Au3TaSe4 (P-42m, No. 111) | r2SCAN | calculated E_gap 0.54 eV
LuWN3 (C2/m) | HSE06 | calculated E_gap 1.35 eV